[r2SCAN] In4AlGaAs6 (Cm), (010) surface, 18.9 Å film: surface energy σ = 0.61 J/m²
[revPBE] CoAl₆, (100)-oriented slab, ~9 Å thick ({310} of the parent cubic lattice): E_vac − E_F = 4.05 eV
[rSCAN] Ga3TeSeS, sheet (remark: doubtful: it includes the strain energy of another functional's geometry): E_form = -0.61 eV per atom
[GFN1-xTB (tight binding)] HfGeSi4N8 (Pm) (remark: doubtful: the cell and its end members may not have kept one structure): mixing energy relative to GeSi₂N₄ and HfSi₂N₄ in the Pm structure = -103.8 meV atom⁻¹
[PBE] AlGa3N4 (Cm), (010) surface, 6.4 Å film: surface energy σ = 1.74 J/m²
[PBEsol] ordered W₀.₅Mo₀.₅ (P2/m, no. 10): atomic volume = 15.5 A^3/atom
[PBE] O3-NaTiO2 (R-3m), Zr substituting for Ti, 1 in 7 (remark: doubtful): near-E_F spin polarization = -1.08 %, total spin moment per cell = 4.942 μB, largest local spin magnetic moment μ_spin = 0.668 μB
[TPSS] Al3BiAsSb (P3m1), Ga substituting for Al (next to 1 As and 3 Sb), 1 in 12 (remark: doubtful: it includes the strain energy of another functional's geometry): substitution energy = 0.09 eV
[PBE] Mo₃B₂ (P4/mbm, no. 127), (100) slab, d_slab = 12.0 Å: average nearest-neighbour interatomic distance = 2.137 angstrom, film thickness (nucleus to nucleus) = 10.68 angstrom, shortest interatomic distance d_min = 1.796 angstrom
[PET-MAD-S 1.6 (machine-learned potential)] tetragonal TlInSe2 (I4/mcm), neutral Se vacancy, 32-atom cell, from the pure elements: formation enthalpy = 2.37 eV
[r2SCAN+D3(BJ)] Bi3SbTe6 (Cm): reciprocal of the direction-averaged inverse hole effective mass = 0.154 mₑ
[PBE0+D3(BJ)] Hf2N2O (C2/m), (100) surface, 11.1 Å film: VBM depth below vacuum = 5.67 eV
[PBE0@PBE] Ge₃N₄, (0001)-oriented slab, ~8 Å thick, outermost N replaced by Sb: calculated E_g = 1.91 eV
[PBE+D3] Ge₂N₂O (Cmc2₁, no. 36), (010) slab, d_slab = 8.7 Å (remark: doubtful: it includes the strain energy of another functional's geometry): surface energy σ = 1.58 J/m²
[PBEsol] SnSi₅Ge₆ (C2, no. 5): calculated widest band gap in the vicinity of the Fermi level = 0.389 eV, calculated electronic gap between occupied and empty levels = 0.389 eV
[PBE] ordered Ga₀.₂Al₀.₈Sb (R3m, no. 160), (112̄0) slab, d_slab = 8.8 Å: average nearest-neighbour interatomic distance = 2.684 angstrom, film thickness (nucleus to nucleus) = 7.219 angstrom, shortest interatomic distance d_min = 2.670 angstrom